Simulation summary

Calculations on the formation of adsorbed EtCp and SiH from adsorbed cyclo[C(CH2CH3)(SiH)CHCHCHCH] on nickel-terminated delta-Ni2Si(100) (axis convention b < a < c) with rev-vdW-DF2 yield a d_TS(C-Si), breaking bond of 2.67 Å, a magnitude of the imaginary vibrational wavenumber at the saddle point, slab kept rigid of 203 cm^-1, a net Bader charge on the adsorbate in the activated complex of 0.14 e and a zero-point energy correction to the forward activation energy of 0.00 eV.
Calculations on SiBr3CH3* dissociation to SiBr3* and CH3* on the silicon-terminated hexagonal MoSi2(10-11) surface with rev-vdW-DF2 yield a d_TS(C-Si), breaking bond of 2.65 Å, a magnitude of the imaginary vibrational wavenumber at the saddle point, slab kept rigid of 112 cm^-1, a net Bader charge on the adsorbate in the activated complex of -0.43 e and a zero-point energy correction to the forward activation energy of -0.05 eV.